First-principles data

formula & space group & system & theory & remark & electron effective mass m* [m₀] & measured \\
\hline
CdMn2Br6 & P-31m & sheet, 2 layers & HISS & - & 0.41 & - \\
Sn$_{3}$S$_{4}$Se$_{2}$ & R3 & 2D slab, layer count 1 & r2SCAN+D3(BJ) & - & 0.35 & - \\
Rb2KCu3As2 & R-3m & - & MS1 & - & 0.49 & - \\
SrMgZnSb2O8 & P3 & - & DFT-r2SCAN & - & 0.44 & - \\
Sn$_{2}$GeSi$_{3}$N$_{8}$ & Cc & - & r2SCAN+D3(BJ) & - & 0.38 & - \\
BaPbHgO$_{2}$Br$_{2}$ & Cm & - & r2SCAN+rVV10 & - & 0.77 & - \\
BaTiV$_{2}$O$_{8}$ & C2/m & - & DFT-PBEsol & - & 1.04 & - \\
Pb$_{4}$CdTeS$_{4}$ & Immm & - & LMBJ & doubtful & 0.25 & - \\
Ta$_{2}$WMoO$_{11}$ & R3m & 2D slab, 2-layer slab & DFT-HSE06 & - & 0.59 & - \\
W$_{2}$S$_{2}$SeTe & Cm & 2D slab, 2-layer slab & rev-vdW-DF2 & - & 0.47 & - \\
WMoSe$_{2}$Te$_{2}$ & C2/m & - & rev-vdW-DF2 & doubtful & 0.56 & - \\
Lu8O8H3F5 & R3m & - & DFT-PBEsol & - & 1.70 & - \\
Cs$_{2}$PbCl$_{2}$Br$_{2}$ & I4/mmm & - & MS-PBEl & - & 0.34 & - \\
monoclinic SnZnGeO5 & C2/c, #15 & - & SG4 & - & 0.26 & - \\
Ga$_{2}$TeSe$_{4}$ & C2/m & - & r2SCAN+D3(BJ) & - & 0.38 & - \\
Nb$_{2}$O$_{5}$ & Pbam & - & DFT-PBEsol & doubtful & 0.72 & Nb2O5 (phase not stated): electron mass 3 m_e (density-of-states) \\